| formula | space group | case | theory | remark | result |
|---|---|---|---|---|---|
| TiSn<sub>9</sub>O<sub>20</sub> | C2/m, #12 | missing Ti atom | r2SCAN with HSE06 band edges | - | unpaired-electron count n<sub>unp</sub> at a net charge of +4 2 |
| amorphous Si2N2O | - | C on N's site, mean over sites | HSE06 | this method failed its lab check in oxides; a learned potential made the glass | transition level ε(+/0) measured from the VBM 0.77 eV; transition level ε(+/0) measured down from the CBM 3.91 eV; transition level ε(0/−) measured from the VBM 2.15 eV; transition level ε(0/−) measured down from the CBM 2.53 eV |
| Ti<sub>2</sub>AuIn | Pmmn, #59 | - | r2SCAN | - | absolute value of the nuclear quadrupole coupling constant of gold 110 MHz; Au NQR frequency ν<sub>NQR</sub> (highest line) 61.3 MHz |
| CaCoIrAs<sub>2</sub> | I-4m2, #119 | 193Ir Mössbauer spectroscopy | r2SCAN | - | Ir quadrupole splitting 0.54 mm/s; electric field gradient V<sub>zz</sub> at Ir 3.47 ×10²¹ V/m²; EFG asymmetry parameter η at the Ir site 0.32 |
| HfZrPdAu | P4mm, #99 | - | r2SCAN | - | electron count per formula unit in the interstitial region 0.11 |
| SrAuCrTe3 | P21/m | 197Au Mössbauer spectrum | r2SCAN+rVV10 | - | Au quadrupole splitting 0.76 mm/s; electric field gradient V<sub>zz</sub> at Au 6.73 ×10²¹ V/m²; EFG asymmetry parameter η at the Au site 0.61 |
| MnIrO4 | I41md | - | r2SCAN+U | - | absolute value of the nuclear quadrupole coupling constant of iridium 268 MHz; Ir NQR frequency ν<sub>NQR</sub> (highest line) 139 MHz |
| FeRh<sub>2</sub>Zn | P4/mmm, #123 | - | r2SCAN + SOC | - | m<sub>L</sub>(Fe) with spins along the c direction 0.053 μB; Fe orbital moment for magnetization along the a axis 0.057 μB |
| spinel Cu2GeO4 | I41/amd | - | r2SCAN | - | per-axis rms displacement of Cu atoms from equilibrium at 298 K 0.079 Å; per-axis rms displacement of Ge atoms from equilibrium at 298 K 0.067 Å; per-axis rms displacement of O atoms from equilibrium at 298 K 0.085 Å |
| MnAlO<sub>4</sub> | I4<sub>1</sub>md, #109 | - | r2SCAN | - | spin wave stiffness D 337 meV Å²; exchange stiffness constant A<sub>ex</sub> 4.9 pJ/m |
| amorphous TiO<sub>1.45</sub>N<sub>0.36</sub>–1L-WS<sub>2</sub> interface | - | - | r2SCAN | a learned potential made the glass; this method failed its lab check | density ρ of the insulating film 3.529 g/cc; insulator ε<sub>∞</sub> 5.671 |
| V<sub>4</sub>Rh<sub>5</sub>Pt<sub>4</sub> | I4/m, #87 | - | r2SCAN + SOC | - | magnetocrystalline anisotropy coefficient 0.029 MJ/m³; MCA energy 0.0082 meV per magnetic atom |
| Ca<sub>2</sub>Ni<sub>3</sub>O<sub>8</sub> | C2/m, #12 | conduction-band electrons | HSE06 + SOC | - | absolute Seebeck coefficient S(T = 600 K) at doping level N = 1e+18 cm⁻³ -757 uV/K; absolute Seebeck coefficient S(T = 600 K) at doping level N = 1e+19 cm⁻³ -559 uV/K; absolute Seebeck coefficient S(T = 600 K) at doping level N = 1e+20 cm⁻³ -361 uV/K; absolute Seebeck coefficient S(T = 600 K) at doping level N = 1e+21 cm⁻³ -166 uV/K |
| Bi<sub>5</sub>Ge<sub>2</sub>O<sub>12</sub> | C2/m, #12 | - | r2SCAN | - | Ge–O nearest-neighbor distance 1.85 Å; Bi–O nearest-neighbor distance 2.23 Å |
| Li<sub>2</sub>ZnNpF<sub>8</sub> | Cmmm, #65 | - | r2SCAN | - | heat of formation -3.30 eV per atom |
| indium gallium zinc oxide | Cmcm, #63 | Mg incorporated on the In sublattice, growth conditions giving the lowest defect formation energy | r2SCAN with HSE06 band edges | further charges may be stable | formation energy in the 0 charge state with the Fermi level at the valence band maximum 1.38 eV |